Computed values

Compound & Symmetry & System & Theory & Remark & Result \\
\hline
Pt2S3Te & P3m1 & +1.5% isotropic strain within the (0001) plane & HSE06+D3(BJ) & without LO-TO splitting & highest zone-center phonon 342 cm⁻¹ \\
YHf2TaO8 & I-4m2 & - & r2SCAN+D3(BJ) & doubtful & electron effective mass 1.39 electron masses \\
CdMn2SnO6 & R3 & - & N12-SX & - & largest spin moment on one atom 4.470 μB \\
Sr3CaO4 & Pm-3m & - & rigid-ion Morse (force field) & - & volume 16.2 Å³ per atom \\